Simulation summary

Formula	Symmetry	Case	Functional	Mean Se–neighbor distance (3 nearest neighbors) [angstrom]	Mean S–neighbor distance (3 nearest neighbors) [angstrom]
ZrTiSe2S2	Pm	1 + 1 superlattice	r²SCAN+D3(BJ)	2.627	2.487